Ag3ScGeO5 [P21/c] | r2SCAN | E_f: -1.5 eV atom⁻¹
orthorhombic Fe2 Lu2 Sc1 Si3 [Cmcm, No. 63] | r2SCAN | modulus of rigidity: 75.2 GPa | Young's modulus E: 182 GPa